Calculated properties

Task: estimate the r2SCAN meta-GGA result for a Zn atom (bonded to 5 O; 3.82 Å from the defect) at an O vacancy holding one H (charge -1; as H on metal; the missing O was bonded to 2 In and 1 Ga; nearest metals In at 1.6 Å, In at 2.0 Å, In at 2.9 Å, In at 3.5 Å and Ga at 3.5 Å) in low-density amorphous structure of InGaZnO4 at 5.24 grams per cubic centimetre (remark: such values missed their lab check; a learned potential made the glass; metals trap two of the electrons, and in HSE06 such forms are almost never as stable as charge +1).
Answer: C_Q(⁶⁷Zn) 8.6 MHz and quadrupole asymmetry parameter η 0.22